[HSEsol] Sn2Cd2Sb3P (space group C2): magnetic moment = 0.00 μB/atom
[a photodiode's simulation (drift-diffusion, with HSE06's gap and AMSET on r²SCAN's bands)] KSb2Se4 (space group P-1) (remark: for evenly absorbed light, since the calculation absorbs none): photodiode bandwidth = 0.75 GHz, saturation current density = 312.6 A/cm²
[AMSET without the carriers' screening of phonons (r²SCAN's bands fitted to HSE06's, with spin-orbit coupling)] Sn2SiTe6 (space group C2/c): share of polar phonons in the pure crystal's scattering of holes at 600 K = 83 %, ratio of the best axis's peak power factor with holes at 600 K by AMSET to the worst axis's at that doping = 2.4, peak power factor with holes at 600 K by AMSET along the best axis = 4.4 μW/(cm K²), conductivity with 10¹⁹ holes per cm³ at 600 K by AMSET = 19 S/cm, mobility with 10¹⁹ holes per cm³ at 600 K by AMSET = 12 cm²/(V s)
[DFT (r2SCAN)] CoFeNdSi2 (space group I-4m2): density = 6.69 g/cm³, energy above competing phases = 18 meV/atom, states at Fermi level = 0.49 per eV per atom
[DFT (r2SCAN)] Be5Te3Se2 (space group I-4m2): lattice thermal conductivity along a at 300 K by the Boltzmann equation in r2SCAN = 41.70 W/(m K), lattice thermal conductivity along b at 300 K by the Boltzmann equation in r2SCAN = 41.70 W/(m K), lattice thermal conductivity along c at 300 K by the Boltzmann equation in r2SCAN = 22.34 W/(m K), free path beyond which half of the heat is carried at 300 K by the Boltzmann equation in r2SCAN = 120.5 nm, mean lattice thermal conductivity with one isotope of each element at 300 K by the Boltzmann equation in r2SCAN = 48.08 W/(m K), share of the heat-carrying phonons' scattering that is by four-phonon collisions at 300 K by the Boltzmann equation in r2SCAN = 6.1 %
[Boltzmann equation in the hybrid HSE06] Hf2ThN4 (space group Cmcm): share of the lattice thermal conductivity that is tunnelling between modes at 300 K by the Boltzmann equation in HSE06 = 5.16 %, mean width of the phonons, as a share of their frequency, at 300 K by the Boltzmann equation in HSE06 = 2.24 %
[TASK] Ag2GeTeS2 (space group Cc): calculated excess of the least direct gap over the band gap in TASK = 0.25 eV
[Boltzmann equation in the hybrid HSE06] SnAlAgS4 (space group I-4), temperature: 300: mean lattice thermal conductivity at 300 K by the Boltzmann equation in HSE06 = 2.47 W/(m K), lattice thermal conductivity in its worst direction at 300 K by the Boltzmann equation in HSE06 = 2.46 W/(m K), ratio of the best direction's lattice thermal conductivity to the worst's at 300 K by the Boltzmann equation in HSE06 = 1.01, mean width of the phonons, as a share of their frequency, at 300 K by the Boltzmann equation in HSE06 = 2.59 %
[Meep, on PBEsol] half-Heusler ZnNiSb, gap: HSE06, wavelength: 248, period: 100, width: 30, height: 150: wire-grid extinction ratio at 248 nm = 28.2 dB, wire-grid transmittance at 248 nm = 48 %
[Boltzmann equation in r²SCAN+U] PtCu2Y2Sr2BaO10 (space group Cm): share of the lattice thermal conductivity that is tunnelling between modes at 300 K by the Boltzmann equation in r2SCAN+U = 21.32 %, mean width of the phonons, as a share of their frequency, at 300 K by the Boltzmann equation in r2SCAN+U = 3.47 %
[DFT (PBEsol)] Be4IrV (space group F-43m): magnetic moment = 0.00 μB/atom
[G₀W₀@r²SCAN] MoTcB (space group Cmcm): lifetime of electrons at 2 eV by G0W0 = 4.9 fs, inelastic mean free path of electrons at 2 eV by G0W0 = 1.77 nm, inelastic mean free path of electrons at 5 eV by G0W0 = 1.0 nm, lifetime of holes at 2 eV by G0W0 = 7.9 fs, inelastic mean free path of holes at 2 eV by G0W0 = 3.8 nm
[DFT (r2SCAN)] Pt3Sr2 (space group Cmce): density = 10.89 g/cm³, energy above competing phases = -16 meV/atom, cohesive energy = 5.07 eV/atom, states at Fermi level = 0.26 per eV per atom
[DFT (r2SCAN)] (100) Sn2Au2Ba surface (space group P4/nmm): surface energy = 0.65 J/m2
[DFT (r2SCAN)] Al2Ag5Mg (space group I4/mmm): root-mean-square Fermi velocity = 12.40 10⁵ m/s, plasma frequency along a = 7.17 eV, plasma frequency along b = 7.17 eV, plasma frequency along c = 7.65 eV
[a learned potential, harmonic, on a structure that the potential relaxed and DFT didn't] MgGeAs2 (space group I-42d): lowest optical phonon at Γ (negative if imaginary) by a learned potential = 75 cm⁻¹, highest phonon at Γ without the LO shift by a learned potential = 303 cm⁻¹, lowest phonon among the waves that double the cell (negative if imaginary) by a learned potential = 53 cm⁻¹, most imaginary phonon (negative, or 0 if there is none) by a learned potential = 0 cm⁻¹, top of the phonon spectrum by a learned potential = 333 cm⁻¹, mean phonon frequency by a learned potential = 195 cm⁻¹
[HSEsol] wurtz-stannite ZnCu2SiS4: calculated band gap = 2.67 eV [experiment: band gap = 3.1 eV (wurtz-stannite, indirect, E parallel to c, extrapolated to 0 K)]
[DFT (r2SCAN)] Al2EuS4 (space group Cccm): depth of absorption at 30.4 nm by TDDFT = 79.6 nm, depth of absorption at 58.4 nm by TDDFT = 20.7 nm, reflectance at 30.4 nm by TDDFT = 0.35 %, reflectance at 58.4 nm by TDDFT = 5.5 %
[Boltzmann equation in r²SCAN+rVV10] Ga2Mg2SeS4 (space group P-3m1): share of the lattice thermal conductivity that is tunnelling between modes at 300 K by the Boltzmann equation in r2SCAN = 1.75 %, ratio of the best direction's lattice thermal conductivity to the worst's at 300 K by the Boltzmann equation in r2SCAN = 9.05, mean width of the phonons, as a share of their frequency, at 300 K by the Boltzmann equation in r2SCAN = 1.51 %, mean lattice thermal conductivity in r2SCAN (with dispersion forces for layers and chains) at 300 K = 9.22 W/(m K)
[DFT (r2SCAN)] Ti2ThO6 (space group C2/c), gap: HSE06, wavelength: 589, thickness: 500: calculated Kane energy of the transition across the least direct gap = 0.07 eV
[Boltzmann equation in r²SCAN] ilmenite-type ZnGeO3 (space group R-3): share of the lattice thermal conductivity that is tunnelling between modes at 300 K by the Boltzmann equation in r2SCAN = 3.87 %, ratio of the best direction's lattice thermal conductivity to the worst's at 300 K by the Boltzmann equation in r2SCAN = 1.49, lattice thermal conductivity in r2SCAN at 300 K in the worst direction = 7.20 W/(m K), mean width of the phonons, as a share of their frequency, at 300 K by the Boltzmann equation in r2SCAN = 1.80 %, mean lattice thermal conductivity at 300 K by the Boltzmann equation in r2SCAN = 9.49 W/(m K)
[r²SCAN+rVV10] Rb2S2 (space group P-62m): formation energy = -1.10 eV/atom
[DFT (r2SCAN)] NaSi2N3 (space group Cmc21): lattice thermal conductivity in its best direction at 300 K by the Boltzmann equation in r2SCAN = 42.20 W/(m K)
[hybrid DFT (HSE06)] β-GaNaO2: calculated least direct gap = 4.65 eV, density = 3.91 g/cm³, energy above competing phases = -136 meV/atom [experiment: density = 3.91 g/cm³ (β-NaFeO2 type)]